First-principles data

clean (111) facet of Cu, reaction Hf(NMe2)4 → Hf(NMe2)3* + NMe2* (Hf(NMe2)4 = tetrakis(dimethylamido)hafnium) at a full inhibitor layer of 3-hexyne (bound by hexyne → C6H9* + ½ H2; 2.7 per nm²), less one molecule per cell,, 1.48 nm² cell by r2SCAN+rVV10 (remark: not checked against measurements; the inhibitors move aside, over an unknown barrier) => reaction energy before product desorption, relative to the separated reactants 0.18 eV
a-SiO₂ (4.1 OH/nm²), etch step (*O)2Si(OH)2 + H3PO4(g) → (*O)Si(OH)2(OPO(OH)2) + *OH (H3PO4 breaking the Si-O back bond; once the site has reacted with 1 H2O), at the Si that starts bonded to O at 1.61, O at 1.63, O at 1.63 and O at 1.63 Å, whose 1.63 Å bond breaks, 1.45 nm² cell by RPBE//r2SCAN+rVV10 (remark: r2SCAN+rVV10 missed its lab check on barriers; a higher saddle may lie on the way; one patch of a glass that a learned potential made; one site of one small amorphous model; the surface is metastable, as it has a lower form) => reaction barrier measured from the adsorbed initial state 1.48 eV, transition-state energy relative to the separated reactants 1.11 eV, reverse barrier 1.06 eV
HCOOH adsorbed on β-Si3N4(0001) with 6.0 F and 6.0 NH per nm², coverage 0.67 per nm², intact by r2SCAN+rVV10 (remark: not checked against measurements) => adsorbate binding energy Eb (more negative = stronger binding) -0.57 eV
H-passivated Si(001)-(2×1), reaction AsH3(g) + H* → AsH2* + H2(g) (exchange with a surface group; the two bonds swap partners) at a surface Si atom, 2.36 nm² cell by RPBE//r2SCAN+rVV10 (remark: not checked against measurements) => adsorption energy before reaction (negative if bound) 0.20 eV, net reaction energy including product desorption, from separated reactants to separated products -0.17 eV, product-complex energy relative to the separated reactants (products adsorbed, not yet desorbed) -0.14 eV, energy of desorption of the gaseous product -0.04 eV